With DFT (PBEsol), we obtain for Mg2CdZn3O6 [R3, No. 146] an isotropic aggregate VS of 2.705 km/s and a Debye temperature ΘD from the average sound velocity of 391.7 K. Calculations on Sc3Al2N5 [C2/m] with DFT (PBEsol) yield a D_calc of 4.267 g/cm3, a mean nearest-neighbor separation of 2.113 Å, a unit-cell edge length a of 10.07 Å, a unit cell dimension b of 3.046 Å, a lattice constant c of 7.486 Å and a lattice angle β of the conventional cell of 118.7 °. With PBE+D3(BJ), we obtain for I_S (site 2 of 2) in Hf2SSeTe2 [Cm, No. 8] (1 out of 4) a substitution energy of 0.86 eV. Calculations on C_N (site 1 of 3) in SrSi6N8 [Imm2, No. 44] (1 out of 16) with DFT (PBEsol) yield a total magnetic moment per cell of 1 μB and a max. atomic spin moment ms of 0.340 μB. Calculations on a neutral Mg vacancy in MgCu4Sn [F-43m] (24-atom cell) with DFT (PBE) yield a DOS near EF (about ±0.4 eV) of 0.333 states/eV per atom. Calculations on HfZr3C3N [Amm2, No. 38] with optB88-vdW yield a DOS near EF (about ±0.4 eV) of 0.195 states/eV per atom and an energy of mixing ΔE_mix (reference states: HfZr3N4 and HfZr3C4, both in space group Cmmm) of -42.29 meV atom⁻¹. With DFT (PBEsol), we obtain for a (10-10)-oriented slab of indium nitride (InN) (thickness ≈ 12 Å, Al substituted for the outermost In) a mean nearest-neighbor separation of 2.020 Å, a thickness between the outermost atoms of 9.525 Å and a shortest interatomic distance between a substituted site and the remainder of the film of 1.786 Å. Calculations on the Ga3PAs2(010) surface [Imm2, No. 44] (6.0 Å thick film) with DFT-LDA yield a CBM depth below vacuum of 4.86 eV.